| crystal | symmetry | theory | result |
|---|---|---|---|
| Cu₂Ag₈Mn | C2/m, No. 12 | DFT (PBEsol) | net magnetization 0.37 μB/atom |
| ordered Mg₀.₂₅Cd₀.₇₅S₀.₅Se₀.₅ | R-3m, No. 166 | SevenNet-l3i5 (machine-learned potential) | lowest zone-center optical phonon frequency (negative if imaginary) 44.67 cm^-1 |